GGA-PBEsol gives RhV (space group P2/m) (-1% biaxial strain in the (001) plane) (remark: without LO-TO splitting) an ω_max(Γ) of 305 cm^-1. HSE predicts that Ta4CN (space group P-3m1) (remark: without LO-TO splitting) has an ω_max(Γ) of 676 cm^-1. GGA-PBEsol gives ZnCdMgSe3 (space group Imm2) (remark: without LO-TO splitting) an ω_max(Γ) of 306 cm^-1. GGA-PBEsol gives KBrCl2 (space group R-3m) (remark: without LO-TO splitting) an ω_max(Γ) of 273 cm^-1. r²SCAN gives AlIn3As4 (space group P3m1) (+1.5% biaxial strain in the (0001) plane) (remark: without LO-TO splitting) an ω_max(Γ) of 349 cm^-1. GGA-PBEsol gives PdRh3Ca2 (space group R-3m) (remark: without LO-TO splitting) an ω_max(Γ) of 270 cm^-1. GGA-PBEsol predicts that K2TeBr3Cl3 (space group Cm) (on the lattice of Rb2TeBr3Cl3) (remark: without LO-TO splitting) has an ω_max(Γ) of 256 cm^-1. GGA-PBEsol predicts that CdGa4P4Te (space group R3m) (remark: without LO-TO splitting) has an ω_max(Γ) of 359 cm^-1.